According to GGA-PBEsol, a (10-10)-oriented wurtzite CdTe surface (4.0 Å thick) has a ⟨dNN⟩ of 2.755 Å, a separation of the film's two opposite outermost atomic planes of 2.091 Å and a minimum nearest-neighbour distance of 2.755 Å.

At the GGA-PBE level, a 2D sheet of As4SeS5 shows a ⟨dNN⟩ of 2.301 Å, a thickness between the outermost atoms of 2.623 Å, an a-axis lattice constant of 4.514 Å, a unit cell dimension b of 11.57 Å, a mean interatomic distance between selenium and its 2 nearest neighbouring atoms of 2.456 Å and a mean interatomic distance between sulfur and its 2 nearest neighbouring atoms of 2.296 Å.

At the r2SCAN meta-GGA level, a (001)-oriented rocksalt MgSe surface [Fm-3m] (10.9 Å thick) shows a ⟨dNN⟩ of 2.670 Å, a separation of the film's two opposite outermost atomic planes of 8.400 Å and a minimum nearest-neighbour distance of 2.614 Å.

At the DFT-LDA level, a (11-20)-oriented LiBSe2 surface [P3m1] (7.0 Å thick) shows a ⟨dNN⟩ of 2.065 Å, a separation of the film's two opposite outermost atomic planes of 6.603 Å and a minimum nearest-neighbour distance of 1.870 Å.

At the r2SCAN meta-GGA level, a (001)-oriented KSbS2 surface [C2/c] (5.8 Å thick) shows a ⟨dNN⟩ of 2.602 Å, a separation of the film's two opposite outermost atomic planes of 3.153 Å and a minimum nearest-neighbour distance of 2.342 Å.

According to GGA-PBEsol, a thin film exposing the (110) face of CdZnTe2 (thickness ≈ 9 Å, Se substituted for the outermost Te) has a ⟨dNN⟩ of 2.528 Å, a thickness between the outermost atoms of 6.744 Å and a nearest-neighbour distance from a substitution site to the rest of the slab of 2.419 Å.

At the GGA-PBEsol level, a (110)-oriented FeCoNi2B2 surface [Fmm2] (7.2 Å thick) shows a ⟨dNN⟩ of 2.018 Å, a separation of the film's two opposite outermost atomic planes of 6.303 Å and a minimum nearest-neighbour distance of 1.943 Å.

At the GGA-PBE level, a (100)-oriented Ag surface [C2/m] (7.3 Å thick) shows a ⟨dNN⟩ of 2.864 Å, a separation of the film's two opposite outermost atomic planes of 5.707 Å and a minimum nearest-neighbour distance of 2.853 Å.